Calculated properties

Calculations on the reaction O-AlEt2* + H2O2 → O-AlEt(OOH)* + C2H6 (co-reactant's ligand exchange; following O-H* + AlEt3 → O-AlEt2* + C2H6; the grafted Al is bonded to one O and one OH of the surface) on α-cristobalite SiO2(101) at a hydroxyl coverage of 4.9 nm⁻² (one OH per silanol Si) (simulation box cross-sectional area: 1.63 nm2) with transition-state theory on rev-vdW-DF2//r2SCAN+rVV10 (remark: r2SCAN+rVV10 missed its lab check on barriers) yield a log10(r/s⁻¹) per free site from the gas at 1 Torr and 100 °C of 4.3, a log10(r/s⁻¹) per free site from the gas at 1 Torr and 200 °C of 3.4, a log10(r/s⁻¹) per free site from the gas at 1 Torr and 300 °C of 2.9, a log10(r/s⁻¹) per free site from the gas at 1 Torr and 400 °C of 2.5, a log_10 k(100 °C) for barrier crossing by the adsorbed reactant (k in s⁻¹) of 5.6 and a log_10 k(200 °C) for barrier crossing by the adsorbed reactant (k in s⁻¹) of 7.1.
With transition-state theory on RPBE//r2SCAN+rVV10, we obtain for the etch step (*Ge)(*GeH)2Ge(NH2) + HF(g) → (*Ge)(*GeH)GeF(NH2) + *GeH2 (HF breaking the Ge-Ge chain bond) on Ge(110), with one H on each top Ge atom (1.36 nm² cell) (remark: r2SCAN+rVV10 missed its lab check on barriers) a log10(r/s⁻¹) for barrier crossing per vacant site from the gas at 1 Torr and 25 °C of -29.8, a log10(r/s⁻¹) for barrier crossing per vacant site from the gas at 1 Torr and 250 °C of -15.9, a log10(r/s⁻¹) for barrier crossing per vacant site from the gas at 1 Torr and 600 °C of -8.4, a log10 of the forward rate constant (s⁻¹) at 25 °C, starting from the adsorbed reactant of -25.8, a log10 of the forward rate constant (s⁻¹) at 250 °C, starting from the adsorbed reactant of -9.3 and a log10 of the forward rate constant (s⁻¹) at 600 °C, starting from the adsorbed reactant of -0.5.
Calculations on the reaction O-H* + SiF4 → O-SiF3* + HF (first ligand exchange) on α-Al2O3(0001) hydroxylated to 15.3 bridging OH/nm² (simulation box cross-sectional area: 1.37 nm2) with transition-state theory on RPBE//r2SCAN+rVV10 (remark: r2SCAN+rVV10 missed its lab check on barriers; a lower path may exist) yield a log10(r/s⁻¹) per free site from the gas at 1 Torr and 400 °C of -4.0.
With transition-state theory on ωB97M-V//r2SCAN+rVV10, we obtain for the reaction SiH4(g) + H* → SiH3* + H2(g) (exchange with a surface group; the molecule's Si atom gives one of its own H atoms to the leaving group, and takes the surface's) at a surface Sn atom next to Ge on (2×1) phase of H-covered Ge(001) (slab model with a 2.56 nm² lateral cell) (remark: not checked against measurements; a lower path may exist) a log10(rate/s⁻¹) per free site from the gas at 1 Torr, 300 °C of -14.7, a log10(rate/s⁻¹) per free site from the gas at 1 Torr, 400 °C of -11.6, a log10(rate/s⁻¹) per free site from the gas at 1 Torr, 500 °C of -9.3, a base-10 logarithm of the rate constant (s⁻¹) at 300 °C, with the adsorbed state as the initial state of -7.7, a base-10 logarithm of the rate constant (s⁻¹) at 400 °C, with the adsorbed state as the initial state of -4.5 and a base-10 logarithm of the rate constant (s⁻¹) at 500 °C, with the adsorbed state as the initial state of -2.0.
Calculations on the etch step (*Ge)2(*SiH)Ge• + C2F6(g) → (*Ge)2(*SiH)GeF + CF3(CF2)(g) (the dangling bond taking F from C2F6) on Si0.5Ge0.5(100)-(2×1):H (one H per dimer atom) (simulation box with 1.22 nm² in-plane area) with transition-state theory on HSE06-D3(BJ)//r2SCAN+rVV10 with a ωB97M-V cluster correction (remark: r2SCAN+rVV10 missed its lab check on barriers; one random arrangement of the alloy; semilocal DFT tends to lower or remove radicals' barriers) yield a log10(r/s⁻¹) for barrier crossing per vacant site from the gas at 1 Torr and 25 °C of -23.7, a log10(r/s⁻¹) for barrier crossing per vacant site from the gas at 1 Torr and 250 °C of -12.4, a log10(r/s⁻¹) for barrier crossing per vacant site from the gas at 1 Torr and 600 °C of -6.1, a log10 of the forward rate constant (s⁻¹) at 25 °C, starting from the adsorbed reactant of -15.3 and a log10 of the forward rate constant (s⁻¹) at 250 °C, starting from the adsorbed reactant of -3.1.
With transition-state theory on rev-vdW-DF2//r2SCAN+rVV10, we obtain for the reaction N2H4(g) → NH2* + NH2* (dissociative adsorption; NH2 goes to the N atom and NH2 to the In atom) at two bonded surface atoms (bare In and bare N) on adsorbate-free InN(10-10) (slab model with a 1.61 nm² lateral cell) (remark: r2SCAN+rVV10 missed its lab check on barriers; a higher saddle may lie on the way) a log10(rate/s⁻¹) per free site from the gas at 1 Torr, 550 °C of -4.4, a log10(rate/s⁻¹) per free site from the gas at 1 Torr, 700 °C of -3.0, a base-10 logarithm of the rate constant (s⁻¹) at 400 °C, with the adsorbed state as the initial state of -6.9, a base-10 logarithm of the rate constant (s⁻¹) at 550 °C, with the adsorbed state as the initial state of -2.6 and a base-10 logarithm of the rate constant (s⁻¹) at 700 °C, with the adsorbed state as the initial state of 0.4.
With transition-state theory on rev-vdW-DF2//r2SCAN+rVV10, we obtain for the etch step (*Si)2(*SiH)Si• + Cl2(g) → (*Si)2(*SiH)SiCl + Cl(g) (the dangling bond taking Cl from Cl2) on silicon (100) surface in the 2×1 reconstruction with one hydrogen atom at each end of every dimer (simulation box with 1.18 nm² in-plane area) (remark: r2SCAN+rVV10 missed its lab check on barriers; semilocal DFT tends to lower or remove radicals' barriers; without the halogen atom's spin-orbit coupling) a log10(r/s⁻¹) for barrier crossing per vacant site from the gas at 1 Torr and 600 °C of 4.4.
Calculations on the reaction N-Zr(NMe2)3* + NH3 → N-Zr(NH2)(NMe2)2* + HNMe2 (co-reactant's ligand exchange; following N-H* + Zr(NMe2)4 → N-Zr(NMe2)3* + HNMe2; the grafted Zr is bonded to one NH and one NH2 of the surface) on β-Si3N4(0001) surface with 6.0 NH2/nm² and 6.0 NH/nm² (slab model with a 1.50 nm² lateral cell) with transition-state theory on r2SCAN+rVV10 (remark: this method missed its lab check on barriers) yield a log10(rate/s⁻¹) per free site from the gas at 1 Torr, 100 °C of -1.6, a log10(rate/s⁻¹) per free site from the gas at 1 Torr, 200 °C of -1.0, a log10(rate/s⁻¹) per free site from the gas at 1 Torr, 300 °C of -0.6, a log10(rate/s⁻¹) per free site from the gas at 1 Torr, 400 °C of -0.3, a base-10 logarithm of the rate constant (s⁻¹) at 100 °C, with the adsorbed state as the initial state of 0.7 and a base-10 logarithm of the rate constant (s⁻¹) at 200 °C, with the adsorbed state as the initial state of 3.1.
Calculations on the ligand transfer Cl* + HCOOH → HCOO* + HCl, which hands HCOO to a top Cu atom (originally bonded to 3 Cl) on CuCl(110) (1.60 nm² cell) with transition-state theory on ωB97M-V//r2SCAN+rVV10 (remark: r2SCAN+rVV10 missed its lab check on barriers; a lower path may exist; the whole slab distorted, so it may not be the real surface) yield a log10(rate/s⁻¹) per free site, from the gas at 1 Torr and 150 °C of -9.2, a log10(rate/s⁻¹) per free site, from the gas at 1 Torr and 250 °C of -7.2, a log10(rate/s⁻¹) per free site, from the gas at 1 Torr and 350 °C of -5.8, a base-10 logarithm of the forward rate constant in s⁻¹ at 150 °C, with the adsorbed state as the initial state of -3.0, a base-10 logarithm of the forward rate constant in s⁻¹ at 250 °C, with the adsorbed state as the initial state of -0.1 and a base-10 logarithm of the forward rate constant in s⁻¹ at 350 °C, with the adsorbed state as the initial state of 1.8.
Calculations on the reaction O-GaCl2* + H2O → O-GaCl(OH)* + HCl (co-reactant's ligand exchange; following O-H* + GaCl3 → O-GaCl2* + HCl; the grafted Ga is bonded to one O and one OH of the surface) on hydroxylated bixbyite In2O3(111), with 3.4 bridging OH per nm² (1.78 nm² cell) with transition-state theory on rev-vdW-DF2//r2SCAN+rVV10 (remark: r2SCAN+rVV10 missed its lab check on barriers; a lower path may exist; the barrier may be largely the molecule's release from another site; the products lie above the transition state) yield a log10(rate/s⁻¹) per free site from the gas at 1 Torr, 200 °C of 0.2, a log10(rate/s⁻¹) per free site from the gas at 1 Torr, 300 °C of 0.7, a log10(rate/s⁻¹) per free site from the gas at 1 Torr, 400 °C of 1.2, a base-10 logarithm of the rate constant (s⁻¹) at 100 °C, with the adsorbed state as the initial state of -1.4, a base-10 logarithm of the rate constant (s⁻¹) at 200 °C, with the adsorbed state as the initial state of 1.9 and a base-10 logarithm of the rate constant (s⁻¹) at 300 °C, with the adsorbed state as the initial state of 4.0.
With transition-state theory on HSE06-D3(BJ)//r2SCAN+rVV10, we obtain for the etch step CHF3(g) → CHF2 (on 1 O) + F (on 1 W) (CHF3 breaking its C-F bond) on bare monoclinic WO3(001) (1.08 nm² cell) (remark: not checked against measurements; a lower path may exist) a log10(rate/s⁻¹) per free site, from the gas at 1 Torr and 25 °C of -28.1, a log10(rate/s⁻¹) per free site, from the gas at 1 Torr and 250 °C of -15.5, a log10(rate/s⁻¹) per free site, from the gas at 1 Torr and 600 °C of -8.7, a base-10 logarithm of the forward rate constant in s⁻¹ at 25 °C, with the adsorbed state as the initial state of -22.7, a base-10 logarithm of the forward rate constant in s⁻¹ at 250 °C, with the adsorbed state as the initial state of -7.9 and a base-10 logarithm of the forward rate constant in s⁻¹ at 600 °C, with the adsorbed state as the initial state of 0.0.
Calculations on the reaction PH3(g) → PH2* + H* (dissociative adsorption) at the two atoms of one dimer (bare As and bare As) on c(4×4)β reconstruction of clean AlAs(001) (site on the central dimer of its block, 1.28 nm² cell) with transition-state theory on r2SCAN+rVV10 (remark: this method missed its lab check on barriers) yield a log10(r/s⁻¹) per free site from the gas at 1 Torr and 400 °C of -9.1, a log10(r/s⁻¹) per free site from the gas at 1 Torr and 550 °C of -6.8, a log10(r/s⁻¹) per free site from the gas at 1 Torr and 700 °C of -5.2, a log_10 k(400 °C) for barrier crossing by the adsorbed reactant (k in s⁻¹) of -1.6 and a log_10 k(550 °C) for barrier crossing by the adsorbed reactant (k in s⁻¹) of 0.9.